Calculated properties

## SnCuNi2 (P4/mmm)
DFT (PBEsol) results
second-order elastic constant C13: 147.0 GPa
second-order elastic constant C33: 226.5 GPa
second-order elastic constant C44: 88.50 GPa
Hill-averaged Poisson ratio: 0.328
longitudinal wave velocity of the polycrystalline aggregate: 5.175 km/s
transverse sound velocity vt of the polycrystalline aggregate: 2.617 km/s

## Sc2TlRbTe4 (P-6m2)
DFT (PBEsol) results
second-order elastic constant C13: 23.67 GPa
second-order elastic constant C33: 66.39 GPa
second-order elastic constant C44: 23.52 GPa
Hill-averaged Poisson ratio: 0.259
longitudinal wave velocity of the polycrystalline aggregate: 3.261 km/s
transverse sound velocity vt of the polycrystalline aggregate: 1.859 km/s